Q: What does r2SCAN+rVV10 give for the reaction MoCl5 → MoCl4* + Cl* at a full inhibitor layer of 3-hexyne (bound by hexyne + H* → C6H11*; 2.7 per nm²), less one molecule per cell, on amorphous MoO3 with 4.1 OH per nm² (a model of molybdenum's native oxide) (1.46 nm² cell) (remark: not checked against measurements; one patch of a glass that a learned potential made; the top may be a constrained point on the way into the layer)?
A: The shift of the transition-state energy by the inhibitor (inhibited less uninhibited surface, each at its best site) is 0.23 eV.

Q: What does HSE06-D3(BJ)//r2SCAN+rVV10 give for the reaction O-H* + MoF6 → O-MoF5* + HF at a full inhibitor layer of butylphosphonic acid (bound by BuPO3H2 + OH* → PC4H10O3* + H2O; 5.4 per nm²), less one molecule per cell, on amorphous Al2O3 film surface with an areal OH density of 7.2/nm² (1.11 nm² of surface per supercell) (remark: not checked against measurements; one patch of a glass that a learned potential made; the reference layer relaxed to a lower form; the slab has a lower form)?
A: The shift of the transition-state energy by the inhibitor (inhibited less uninhibited surface, each at its best site) is 1.01 eV.